Computed values

a-InGaZnO4 cooled at a rate of 3 × 10¹² K/s, O atom (bonded to 3 In and 1 Ga; 3.23 Å from the defect) at an O vacancy holding two H (charge +2; as one H on metal and a hydroxyl; the missing O was bonded to 2 In and 1 Ga; nearest metals Ga at 1.9 Å, In at 2.0 Å, In at 2.3 Å, Ga at 3.3 Å and Zn at 3.6 Å) by HSE06 on r2SCAN geometries (remark: such values missed their lab check; a learned potential made the glass) → ¹⁷O quadrupole coupling constant (C_Q) 4.93 MHz